First-principles data

3C-SiC [F-43m], Fe on Si's site, charge +1, 1 unpaired electron, no free-carrier scattering, 1e20 defects/cm³, 300 K, relaxation-time approximation by r2SCAN + T-matrix and Boltzmann transport (remark: this method missed its lab check on dopants that give free carriers; the defect's scattering is probably a little low; leaves out scattering by the defect's spin or reorientation; may not be converged in the phonon mesh) → phonon frequency at 50% cumulative lattice thermal conductivity 2.9 THz, phonon mean free path at 50% cumulative thermal conductivity 1100 nm